Calculated properties

When the (110) surface of HfSiO4 (I41/amd) (7.0 Å film) is calculated with GGA-PBEsol, the CBM depth below vacuum is 3.6 eV. When Cd4MgSTe4(010) surface (Cm) (slab thickness = 9.1 Å) is calculated with LDA, the CBM depth below vacuum is 4.0 eV. We ran HSE on the (11-20) surface of HgZnSeTe (R3m) (8.8 Å film) and found that its CBM depth below vacuum is 4.0 eV. When an isolated sheet of WSSe (P-3m1) (3-layer slab) is calculated with HSE06@PBE (remark: doubtful), the CBM depth below vacuum is 4.0 eV. When an isolated sheet of ordered W0.5Mo0.5O3 (Amm2) (1 monolayer) is calculated with revPBE (remark: doubtful), the CBM depth below vacuum is 7.8 eV. When the (110) surface of K3GaP2 (C2/c) (21.8 Å film) is calculated with GGA-PBE, the CBM depth below vacuum is 2.4 eV. We ran GGA-PBE on CaKCO3F(11-20) surface (P-6m2) (slab thickness = 10.3 Å) and found that its CBM depth below vacuum is 1.7 eV. When an isolated sheet of ordered GaSe0.5S0.5 is calculated with LDA (remark: doubtful), the CBM depth below vacuum is 4.1 eV. When the (001) face of LiAlO2 (lithium aluminium oxide) (P41212) (slab thickness = 4.7 Å) is calculated with PBE+D3, the CBM depth below vacuum is 2.6 eV. When the (100) surface of stishovite (SiO2) (P42/mnm) (8.4 Å film) is calculated with LAK, the CBM depth below vacuum is 3.5 eV. As measured, SiO2 (amorphous) has an electron affinity of 0.9 eV (298 K). When scheelite hafnium germanate(001) surface (slab thickness = 10.6 Å) is calculated with HSE06@PBE, the CBM depth below vacuum is 3.5 eV. We ran GGA-PBEsol on ordered Sn0.5Si0.5(100) surface (Pmma) (H-capped slab of thickness 4.2 Å) and found that its CBM depth below vacuum is 3.9 eV. We ran HSEsol on the (11-20) face of InAlO3 (indium aluminum oxide) (R3m) (slab thickness = 6.6 Å) and found that its CBM depth below vacuum is 4.6 eV. When rutile-type zirconium(IV) oxide(100) surface (slab thickness = 9.8 Å) is calculated with GGA-PBE, the CBM depth below vacuum is 3.6 eV. Experimentally, ZrO2 (phase not stated) has an electron affinity of 2.5 eV. We ran PW91 on the (11-20) surface of wurtzite MgTe (P63mc) (20.5 Å film) and found that its CBM depth below vacuum is 3.3 eV. When the (110) face of PbSn4Se5 (lead tin selenide) (I4/mmm) (slab thickness = 6.0 Å) is calculated with HSE03, the CBM depth below vacuum is 3.2 eV. We ran PBE+D3 on HgCdSSe(11-20) surface (R3m) (slab thickness = 6.5 Å) and found that its CBM depth below vacuum is 3.9 eV. When AlBN2(010) surface (Pmc21) (slab thickness = 20.1 Å) is calculated with GGA-PBE, the CBM depth below vacuum is 3.2 eV. When the (110) surface of PbSnS2 (Pmc21) (11.9 Å film) is calculated with GGA-PBE, the CBM depth below vacuum is 3.6 eV. When a sheet of Sb6SSe2Te6 (Cm) (2 layers) is calculated with PBE+D3(BJ) (remark: doubtful), the CBM depth below vacuum is 4.0 eV. We ran HSE06@PBE on YSeH(11-20) surface (P-6m2) (slab thickness = 9.5 Å) and found that its CBM depth below vacuum is 2.7 eV. We ran HSE on BiNaSeTe(11-20) surface (R3m) (slab thickness = 8.7 Å) and found that its CBM depth below vacuum is 3.4 eV. We ran SCAN on the (010) face of MgMnS2 (magnesium manganese sulfide) (Cm) (slab thickness = 7.3 Å) (remark: not the ground state) and found that its CBM depth below vacuum is 4.0 eV. When the (10-10) surface of Sc2AlN3 (P-3m1) (5.3 Å film) is calculated with GGA-PBEsol, the CBM depth below vacuum is 3.1 eV.